{"compound": "Sc5SiTe5", "space_group": "C2/m", "method": "r2SCAN+rVV10", "shear modulus G [GPa]": 40, "elastic modulus (E) [GPa]": 99}
{"compound": "Zn4TeSe3", "space_group": "P-43m", "method": "DD-RSH-CAM with spin-orbit coupling", "computed electronic band gap [eV]": 2.45}